DFT results

compound  space group  method  ωLO,max [1/cm]
HgBeSe2  I-42d  r2SCAN meta-GGA  496
SrCeN2  R-3m  r2SCAN meta-GGA  510
Li6UO6  R-3m  r2SCAN meta-GGA  737
monoclinic Dy2O3  C2/m  r2SCAN meta-GGA  632
ZnAl2Te4  P-42m  r2SCAN and r2SCAN+rVV10  374
CuAlSiSe4  I-4  r2SCAN meta-GGA  436
CuV2F12  P-1  r2SCAN+rVV10 and HSE06  830
Sr3(BO3)2  R-3c  r2SCAN meta-GGA  1329
double perovskite La2MgTiO6  -  r2SCAN meta-GGA  682
SrS3  P-421m  r2SCAN meta-GGA  471
BaAu2GeSe2S2  C2  r2SCAN and r2SCAN+rVV10  380
Ag2Cu2TiS4  I-42m  r2SCAN meta-GGA  445
BaAs  P-62m  r2SCAN and r2SCAN+rVV10  169
cubic KY3F10  -  r2SCAN meta-GGA  556
Sr6ScGa(BO3)6  R-3  r2SCAN meta-GGA  1346
SrMg5P4  P-3m1  r2SCAN meta-GGA  400